Calculated properties

Calculations on W on the Bi site (W_{Bi}) in Aurivillius-phase Bi2W2O9 in Pbcn, No. 60 (in the growth environment that most promotes this defect) with r²SCAN with HSE06 band edges (remark: further charges may be stable) yield a defect formation energy E^f for a mid-gap Fermi level of -0.40 eV. With r²SCAN with HSE06 band edges, we obtain for Nb replacing Hf (Nb_{Hf}) in Hf2ON2 in P1, No. 1 (lattice site 1a (0.0 0.51 0.5), growth environment most favourable for its incorporation) (remark: further charges may be stable) a defect formation energy E^f for a mid-gap Fermi level of 0.11 eV.